Calculated properties

Crystal  System  Functional  Remark  Estimated residual outward kinetic energy of HfO(NH2)(OH) after escape, for a recoil energy of 12.29 eV [eV]
amino-functionalized m-HfO2(001) with bridging NH2 at 3.8 per nm² and bridging OH at 3.8 per nm²  recoil ejection of Hf from the surface, outward kick perpendicular to the surface on the Hf atom (5 Hf-O plus 1 Hf-N surface bonds, 2.15 Å below the top atom), 1.06 nm² supercell at 0 K  r2SCAN molecular dynamics  not checked against measurements; may be off, as the trajectory didn't conserve energy well  0.26